First-principles data

Calculations on silver zinc tin sulfide (Ag$_{2}$ZnSnS$_{4}$) (I$\bar{4}$2m, No. 121) with a fit to the RPA's screening (on r2SCAN's bands) yield a range-separation parameter of 1.24 Å⁻¹.

With a fit to the RPA's screening (on r2SCAN's bands), we obtain for Ruddlesden–Popper Ba$_{3}$Zr$_{2}$O$_{7}$ a range-separation parameter of 1.38 Å⁻¹.

With a fit to the RPA's screening (on r2SCAN's bands), we obtain for Al$_{9}$Si$_{2}$O$_{16}$(BO$_{3}$) (Cm, No. 8) a range-separation parameter of 1.42 Å⁻¹.

With a fit to the RPA's screening (on r2SCAN's bands), we obtain for Ga$_{4}$GeSb$_{2}$Te (I$\bar{4}$2m, No. 121) a range-separation parameter of 1.15 Å⁻¹.

With a fit to the RPA's screening (on r2SCAN's bands), we obtain for BaZnGeSe$_{4}$ (Ama2, No. 40) a range-separation parameter of 1.18 Å⁻¹.

With a fit to the RPA's screening (on r2SCAN's bands), we obtain for RbLuZnSe$_{3}$ (Cmcm, No. 63) a range-separation parameter of 1.22 Å⁻¹.

Calculations on dipotassium tungstate (K$_{2}$WO$_{4}$) (C2/m, No. 12) with a fit to the RPA's screening (on r2SCAN's bands) yield a range-separation parameter of 1.36 Å⁻¹.

Calculations on Zn$_{2}$GeS$_{4}$ (I$\bar{4}$2m, No. 121) with a fit to the RPA's screening (on r2SCAN's bands) yield a range-separation parameter of 1.27 Å⁻¹.

With a fit to the RPA's screening (on r2SCAN's bands), we obtain for C$_{4}$N$_{6}$ (Cmce, No. 64) a range-separation parameter of 1.32 Å⁻¹.

Calculations on Ba2SrWO6 (C2/m) with a fit to the RPA's screening (on r2SCAN's bands) yield a range-separation parameter of 1.38 Å⁻¹.

With a fit to the RPA's screening (on r2SCAN's bands), we obtain for Ag2HgSiS4 (I-42m) a range-separation parameter of 1.26 Å⁻¹.

With a fit to the RPA's screening (on r2SCAN's bands), we obtain for ScAl7N8 (Cm) a range-separation parameter of 1.38 Å⁻¹.